Simulation summary

Within optB88-vdW//rev-vdW-DF2, Al(acac)Cl adsorbed on Al/Ir-terminated IrAl(110) (acac: acetylacetonate) (remark: the same calculation in rev-vdW-DF2 missed its lab check) is found to have a ΔEf (vs. Al(s), CH₄(g), H₂O(g), HCl(g), H₂(g)) of -0.28 eV.

Within CCSD(T)//ωB97X-D3(BJ), the gas-phase ion-pair formation e⁻ + GeMe → Ge⁺ + CH3⁻ + e⁻ (remark: not checked against measurements) is found to have a 0 K thermochemical limit for the reaction of 10.30 eV.